rhombohedral CaLa2SnO6 (space group R-3) by r2SCAN (remark: without LO-TO splitting) → top optical phonon 649 cm⁻¹
monoclinic Sr3Co2TaO9 (space group C2) by r2SCAN+U (remark: without LO-TO splitting) → top optical phonon 848 cm⁻¹